Simulation summary

* alpha-Si3N4, Cr_i center, with the pure elements as reservoirs: HSE (remark: a lower state may be missing; a hybrid suits this metal reservoir poorly; not checked against measurements) formation energy ΔE_f with the Fermi level at the center of the bandgap 2.25 eV, energetically most favorable charge state, Fermi level halfway between VBM and CBM 1 e, E_f(q = +2, E_F = E_VBM) -2.84 eV, E_f(q = +1, E_F = E_VBM) -0.82 eV, E_f(q = -3, E_F = E_VBM) 19.67 eV
* InGaZnO4 (indium gallium zinc oxide) (space group P2/m), Ag_Ga center, Ga and Zn ordered in rows, charge -2, atom: Zn with 5 O at 1.98 to 2.06 Å, 3.1 Å from the defect: PBEsol ΔSCF on r²SCAN geometries (remark: such values missed their lab check, which had only other elements) Zn 2p core-level shift relative to the perfect crystal -0.95 eV
* gas-phase dissociative ionization e⁻ + Ru(CO)(PMe3) → Ru(CO) + PMe3⁺ + 2 e⁻: r²SCAN-D4//ωB97X-D3(BJ) (remark: not checked against measurements; a ground state's spin is unsure) thermochemical onset at 0 K 9.45 eV
* InP (indium phosphide) (space group F-43m), in tension along [210], other stresses relaxed: r²SCAN (remark: not checked against measurements) critical engineering strain ε_c at peak tensile stress 25 %
* an extra Ru atom in phosphosilicate glass with one P to eight Si, charge +1, mean over cells: r²SCAN (remark: the glass is a bond-switching model) Bader charge of Ru at the start of migration 0.80 e, total magnetisation at the starting point of the migration path 3 μB, closest-atom distance from Ru at the starting site for migration 2.16 Å, elastic strain energy of the glass network at the start of migration 0.36 eV
* decomposition of adsorbed SiCl3N(C(CH3)(NCH3))(CH3) to adsorbed SiCl2N(C(CH3)(NCH3))(CH3) and adsorbed Cl over the Ru/Si-terminated (110) surface of RuSi in the CsCl structure: RPBE//rev-vdW-DF2 E_a,app (from the gas-phase reactant) 2.05 eV
* pair of neutral Na and Ir atoms in vacuum, lowest electronic state found, head-on collision, by centre-of-mass energy: scalar-relativistic Hartree-Fock (remark: not checked against measurements; lacks spin-orbit coupling, which matters here) distance of closest approach r_0 at E = 1 eV 2.102 Å, distance of closest approach r_0 at E = 3 eV 1.869 Å, distance of closest approach r_0 at E = 10 eV 1.560 Å, distance of closest approach r_0 at E = 30 eV 1.275 Å, distance of closest approach r_0 at E = 100 eV 1.002 Å
* Al(N(CH3)2)2Cp adsorbed on Al-terminated Al3Ta(110): detailed balance with unit sticking on r²SCAN+rVV10//rev-vdW-DF2 (remark: the same calculation in rev-vdW-DF2 missed its lab check on binding energies) log10(k_des/s⁻¹) at 200 °C -12.4, log10(k_des/s⁻¹) at 300 °C -6.6, log10(k_des/s⁻¹) at 400 °C -2.5
* hydroxyl-terminated monoclinic-phase ZrO2(-111) carrying 4.5 bridging OH groups per nm², after 0.8 OH groups per nm² were each replaced by one Br, 1.33 nm² cell: r²SCAN+rVV10 (remark: from a provisional projection) average Zr-O back-bond ICOHP before surface modification (bonds that stay intact, surface Zr that receives 1 added Br) -3.87 eV, mean ICOHP per intact Zr–O back bond in the modified surface, surface Zr carrying 1 added Br -4.02 eV
* the reaction SiBrCl3* → SiCl3* + Br* on Si/Ti-terminated C54-TiSi2(131) (axes a < b < c): r²SCAN+rVV10//rev-vdW-DF2 (remark: not checked against measurements) energy of reaction with all species adsorbed separately -2.47 eV
* the aqueous half-reaction [SnCl3(OH)3]²⁻ + 2 H⁺ + 2 e⁻ ⇌ [SnCl3(OH)]²⁻ + 2 H2O: PBE0-D3(BJ)/SMD//B3LYP-D4 with no outer waters (remark: the same calculation in ωB97M-V/SMD missed its lab check; the method's mean absolute error on like measurements is 0.38 V) E°_red (vs. SHE) 0.31 V
* NH3 adsorbed on the Mo(321) surface precovered with 7.2 × 10^14 F atoms/cm², 1.11 nm² cell: rev-vdW-DF2 (remark: this method missed its lab check on clean surfaces) E_ad (negative = bound) -1.35 eV, ΔE_ads relative to the clean surface (positive = weaker adsorption) -0.16 eV
* Pca2_1 Hf0.5Zr0.5O2:(La,Y) with 3.12% La and 3.12% Y on the cation sublattice and 1.56% charge-compensating V_O on the O sublattice, stress-free, one quasi-random Hf15Zr15LaYO63 cell, single domain, axis 1 the long one and 3 along the polarization as counted from fluorite: GGA-PBEsol (remark: not checked against measurements) piezoelectric tensor component d33 -2.6 pm/V, piezoelectric tensor component d31 -1.7 pm/V, piezoelectric tensor component d32 -3.1 pm/V, piezoelectric tensor component d15 -2.6 pm/V, piezoelectric tensor component d24 8.2 pm/V, thin-film piezoelectric coefficient d33,f along c, substrate-clamped -4.20 pm/V
* 4H-SiC, F_C-Va_Si pair, 4H polytype, charge +1, spin 1, on the hexagonal site of Si and the quasi-cubic site of C, about Cs symmetry, nucleus: C with 4 Si at 1.88 to 1.90 Å, 2.98 Å from the atom with the most spin, mean of 4 alike: HSE isotropic HFCC for ¹³C 6.56 MHz, b(¹³C) (where A∥ = a + 2b) 1.60 MHz, ∫(ρ↑ − ρ↓) dV over the atom's Voronoi cell 0.029 electrons, l = 0 projected spin population in the atom's PAW sphere 0.002 electrons, spin-up minus spin-down p occupation in the atom's PAW sphere 0.016 electrons
* vacuum-separated HfO2 (110) slab containing 8 cation layers and constructed from the monoclinic structure (space group P21/c), at -3% biaxial strain, bare: r²SCAN+rVV10 (remark: not checked against measurements; the k-mesh can miss a band edge) bulk-referenced electron affinity (average of the two surfaces) 1.45 eV
* the gas-phase dissociative electron attachment e⁻ + ReO2(NMe2) → ReO2 + NMe2⁻: B2GP-PLYP-D3(BJ)//ωB97X-D3(BJ) (remark: not checked against measurements) thermochemical onset at 0 K 4.27 eV
* OH on Mo/N-terminated β-Mo2N(001): optB88-vdW//rev-vdW-DF2 (remark: the same calculation in rev-vdW-DF2 missed its lab check) formation energy relative to H2O(g) and H2(g) -1.07 eV
* Ta2C (tantalum carbide) (space group P-3m1), diffusion of interstitial copper: r²SCAN (remark: not checked against measurements) barrier to migration parallel to the (001) plane 3.20 eV, upper bound on the 3D migration barrier 4.53 eV, solution energy at the highest saddle point, relative to bulk Cu 7.49 eV
* low quartz (SiO2), Hf_Si-H_i pair, charge 0, spin 1/2, about C1 symmetry, nucleus: O with 2 Si at 1.61 Å, 2.53 Å from the atom with the most spin: DD-PBE0 on HSE06 geometries (remark: this charge is never the stable one) isotropic hyperfine parameter a for ¹⁷O -4.68 MHz, A_dip(¹⁷O) (A∥ = A_iso + 2A_dip) -2.81 MHz, ¹⁷O quadrupole coupling constant -5.57 MHz, ∫(ρ↑ − ρ↓) dV over the atom's Voronoi cell 0.013 electrons
* Ga–As bond cleavage in Ga(OH)2(H2O)-AsH2 (a cluster model of GaAs) by H3PO4 in aqueous solution, 6 further explicit waters, etchant at 1 mol/L, a path on which the metal first binds the new group: LC-ωPBE-D3(BJ)/SMD//B3LYP-D4 (remark: this method missed its lab check; the change with temperature is unreliable; the metal has fewer neighbors than in many solids, so may react far more easily than its film; the metal may hold too few waters; ωB97M-V's barriers on metals are below measured ones) log₁₀(k_TST/s⁻¹) per bond (80 °C, [etchant] = 1 M) 2.7, log₁₀(k_TST/s⁻¹) per bond (160 °C, [etchant] = 1 M) 4.5
* zinc-blende InAs, B_As center, in the growth that favours it most, with chemical potentials relative to the elements of -0.12 eV for B and -0.72 eV for As: r²SCAN+rVV10 with HSE06 band edges (remark: not checked against measurements) E_f(q = 0, E_F = E_VBM) 3.07 eV, E_f(q = -1, E_F = E_VBM) 3.17 eV, E_f(q = -2, E_F = E_VBM) 3.47 eV, formation energy ΔE_f with the Fermi level at the center of the bandgap 2.96 eV
* the reaction SiH2(CH3)2* → SiH2CH3* + CH3* on Co(0001): r²SCAN+rVV10//rev-vdW-DF2 (remark: the same calculation in rev-vdW-DF2 missed its lab check; the path may rise further; it probably has a faster way to split; only an estimate, as no saddle converged; further bonds break past the saddle) reaction barrier measured from the adsorbed reactant 0.06 eV, E_a,app (from the gas-phase reactant) -0.30 eV
* CoH(PF3)4* fragmentation step giving CoH(PF3)3* + PF3* on a CoSi(100) slab with an Co/Si mixed termination: RPBE//rev-vdW-DF2 (remark: this method puts whole depositions too far uphill) energy of reaction with all species adsorbed separately -2.07 eV
* the gas-phase reaction RhF5 → RhF4 + F: ωB97M(2)//PBE0-D3(BJ) (remark: not checked against measurements) molar enthalpy of reaction at 298 K 151.1 kJ mol⁻¹
* amorphous In-Zn oxide (In:Zn = 1:2), O atom (bonded to 2 In and 2 Zn; 3.63 Å from the defect) at an O vacancy holding two H (charge +2; as one H on metal and a hydroxyl; the missing O was bonded to 2 In and 2 Zn; nearest metals Zn at 1.9 Å, In at 2.0 Å, In at 2.3 Å, Zn at 3.0 Å and Zn at 3.5 Å): r²SCAN (remark: such values missed their lab check; a learned potential made the glass) ¹⁷O QCC (C_Q) 2.50 MHz, asymmetry η_Q of the quadrupole coupling tensor 0.86
* clean Ru(0001), band of the antisymmetric Ru-O stretch of O bonded to three Ru (4 modes per cell) at the reacting site after the step O2 → O* + O* (O2 dissociates at its O-O bond), 1.0 nm² cell: rev-vdW-DF2 (remark: not checked against measurements; the product may have lower forms) infrared intensity per cell for polarization perpendicular to the surface 0.2 km/mol
* rupture of the Al–N bond of Al(OH)2(H2O)-NHAl(OH)2(H2O) (a molecular model of AlN) in water on attack by HO2⁻ (whose O–O linkage stays intact), 3 further explicit waters, etchant at 1 mol/L, a path on which the metal first binds the new group: PBE0-D3(BJ)/SMD//B3LYP-D4 (remark: this method missed its lab check; includes the metal's uptake of water; the metal may hold too few waters; forms with a further bridge, which can be much lower, were left out) G_rel of the reactant complex (RC) at 25 °C, with the infinitely separated reactants set to zero -57.6 kJ mol⁻¹, Gibbs free energy of the first transition state (Al-O bond formation and 2 H transfers) relative to the separated reactants at 25 °C -5.7 kJ mol⁻¹, ΔG of the intermediate vs. separated reactants (bond intact, new ligand other than H2O on the metal, 25 °C) -45.1 kJ mol⁻¹, ΔG of TS2 vs. separated reactants (Al–N cleavage, 25 °C) 13.1 kJ mol⁻¹, relative free energy of the product complex (PC) at 25 °C, with the sum of the isolated reactants set to zero -77.3 kJ mol⁻¹
* reaction N(CH3)2* + NH3* → HN(CH3)2* + NH2* on the N/Ti-terminated TiN(100) surface: r²SCAN+rVV10//rev-vdW-DF2 (remark: not checked against measurements) energy of reaction with all species adsorbed separately 0.10 eV
* InF3(01-12), reaction InH3* → In vacancy + InH3(g) at a top In atom (originally bonded to 6 F), 1.17 nm² cell: r²SCAN+rVV10 (remark: not checked against measurements; a state may be metastable) energy to desorb the etch product 2.90 eV
* Si_Cu in Cu(111) (site depth 2.1 Å): rev-vdW-DF2 (remark: this method missed its lab check on pure metals) substitution energy of Si for Cu relative to bulk Si and bulk Cu -0.18 eV, segregation energy relative to the equivalent site 4.1 Å below the surface (negative if this site is favored) 0.07 eV
* clean W(110), reaction imidazole → C3H3N2* + H* (by C-H scission), 1.13 nm² cell, gas at 10 Pa: transition-state theory on optB88-vdW//r²SCAN+rVV10 (remark: r2SCAN+rVV10 missed its lab check on sticking probabilities; a lower path may exist) log10 of the surface reaction rate constant relative to the adsorbed state, k in s⁻¹, T = 250 °C 3.8
* sinoite (Si2N2O), Va_N-H_i pair, charge +1, spin 1/2, about C1 symmetry, nucleus: N with 3 Si at 1.69 to 1.74 Å, 1.69 Å from the atom with the most spin: DD-PBE0 on HSE06 geometries (remark: this charge is never the stable one) isotropic part of the nitrogen-14 hyperfine tensor 15.9 MHz, ¹⁴N anisotropic hyperfine constant b (A∥ = a + 2b) 4.59 MHz, ¹⁴N nuclear quadrupole coupling constant -1.80 MHz, ∫(ρ↑ − ρ↓) dV over the atom's Voronoi cell 0.084 electrons